1. hexagonal VB2, La on the vanadium site (La_V), 1-in-8 replacement: r²SCAN+SOC substitutional energy 6.48 eV
2. Hf5Co2Sb (space group Fmmm), Mo on the Hf site (Mo_Hf) (3-fold site), 1-in-20 replacement: AM05 (remark: doubtful: it includes the strain energy of another functional's geometry) substitutional energy 1.16 eV
3. Ti2PtNiCu2Al2 (space group P-4m2), W substituting for Ti, 1 in 8: HSE (remark: doubtful: it includes the strain energy of another functional's geometry) substitutional energy 2.14 eV
4. Cs3PoSe (space group P-6), Sb on the Po site (Sb_Po) (site 2 of 2), 1-in-6 replacement: LDA (remark: doubtful: it includes the strain energy of another functional's geometry) substitutional energy 2.24 eV
5. Ti3FeAl3Si2 (space group P31m), As on the Si site (As_Si), 1-in-6 replacement: GGA-PBEsol substitutional energy 0.04 eV
6. Mg3N2 (space group Ia-3), Pt substituting for Mg, 1 in 24: rev-vdW-DF2 (remark: doubtful: it includes the strain energy of another functional's geometry) substitutional energy 3.60 eV
7. Hf2PdCu (space group P4/mmm), Mo on the Hf site (Mo_Hf), 1-in-16 replacement: r²SCAN substitutional energy 0.88 eV
8. ordered GaTe0.75S0.25 (space group P-3m1), Zn on the Ga site (Zn_Ga) (site 2 of 4), 1-in-24 replacement: SevenNet-l3i5 (machine-learned potential) (remark: doubtful: it includes the strain energy of another functional's geometry) substitutional energy 0.52 eV
9. Y6RuIn2 (space group P31m), Sn on the In site (Sn_In), 1-in-6 replacement: LDA (remark: doubtful: it includes the strain energy of another functional's geometry) substitutional energy -0.95 eV
10. ordered Ga0.625Al0.375Te0.375Se0.625 (space group P3m1), P on the Se site (P_Se) (site 5 of 5), 1-in-15 replacement: PET-OMAD-S+D3(BJ) (machine-learned potential) substitutional energy 1.11 eV
11. In3Ga2AlAs6 (space group P2), Pb on the In site (Pb_In) (site 2 of 2), 1-in-6 replacement: optB88-vdW (remark: doubtful: it includes the strain energy of another functional's geometry) substitutional energy 1.11 eV
12. NiGa5 (space group I4/mcm), Co on the Ni site (Co_Ni), 1-in-4 replacement: HSE (remark: doubtful) substitutional energy 0.73 eV
13. anticotunnite Mg2Si, Pb on the Mg site (Pb_Mg) (12-fold site), 1-in-16 replacement: r²SCAN substitutional energy 1.42 eV
14. MoIr2Rh (space group Cmcm), Mn on the Rh site (Mn_Rh), 1-in-8 replacement: GGA-PBEsol substitutional energy -0.04 eV
15. ZrPd2Cu (space group Pmmn), Hf on the Zr site (Hf_Zr), 1-in-8 replacement: r²SCAN+SOC (remark: doubtful: it includes the strain energy of another functional's geometry) substitutional energy -0.05 eV
16. chalcopyrite CuBS2, Pt on the Cu site (Pt_Cu), 1-in-8 replacement: PET-OMat-S (machine-learned potential) substitutional energy 1.52 eV
17. ordered Hf0.6Zr0.2Ti0.2N (space group R3m), As on the N site (As_N) (site 2 of 5), 1-in-20 replacement: GGA-PBEsol substitutional energy 5.36 eV
18. VWSn (space group I4/mmm), Ti substituting for V, 1 in 10: optB88-vdW (remark: doubtful: it includes the strain energy of another functional's geometry) substitutional energy -0.25 eV
19. C15 TiCr2, Mn on the Cr site (Mn_Cr), 1-in-16 replacement: MACE-MPA-0 (machine-learned potential) substitutional energy -0.33 eV
20. V3Fe (space group Pm-3n), Al substituting for Fe, 1 in 8: HSE substitutional energy -1.43 eV
21. Pb5SnTe6 (space group P-3m1), In substituting for Pb (site 1 of 3), 1 in 15: GGA-PBEsol (remark: doubtful) substitutional energy 0.39 eV
22. La2RuCo3 (space group P63/mmc), Ir on the Ru site (Ir_Ru), 1-in-6 replacement: AM05 (remark: doubtful: it includes the strain energy of another functional's geometry) substitutional energy -0.96 eV
23. Sc6BSe5 (space group C2/m), Br on the Se site (Br_Se) (site 3 of 3), 1-in-15 replacement: GGA-PBEsol substitutional energy 1.01 eV
24. LaIrPdAs2 (space group P4/nmm), Zr on the La site (Zr_La), 1-in-8 replacement: GGA-PBEsol substitutional energy 2.21 eV
25. Cu2HgSnS4 (space group I-42m), Cd substituting for Hg, 1 in 4: HSE (remark: doubtful: it includes the strain energy of another functional's geometry) substitutional energy -1.05 eV
26. La2TaIr3Si4 (space group P-4m2), W on the Ta site (W_Ta), 1-in-4 replacement: HSE substitutional energy 1.04 eV
27. ZrTi4Pt3Si8 (space group Pm), Co substituting for Pt (site 2 of 3), 1 in 6: LDA (remark: doubtful: it includes the strain energy of another functional's geometry) substitutional energy 0.07 eV
28. ScNi2Al3 (space group P63/mmc), Au on the Ni site (Au_Ni), 1-in-16 replacement: LDA (remark: doubtful: it includes the strain energy of another functional's geometry) substitutional energy 0.48 eV
29. NaAsS2 (space group Cc), Cl on the S site (Cl_S) (4-fold site), 1-in-16 replacement: r²SCAN substitutional energy -0.04 eV
30. ZrNiInSe3 (space group Cmcm), Co on the Ni site (Co_Ni), 1-in-6 replacement: r²SCAN+rVV10 (remark: doubtful: it includes the strain energy of another functional's geometry) substitutional energy 0.10 eV
31. HfCoNi4 (space group F-43m), Cu on the Ni site (Cu_Ni), 1-in-16 replacement: HSE (remark: doubtful: it includes the strain energy of another functional's geometry) substitutional energy 0.38 eV
32. VPd9Sn2 (space group P4/mmm), Si on the Sn site (Si_Sn), 1-in-4 replacement: r²SCAN+D3(BJ)-ATM substitutional energy 0.65 eV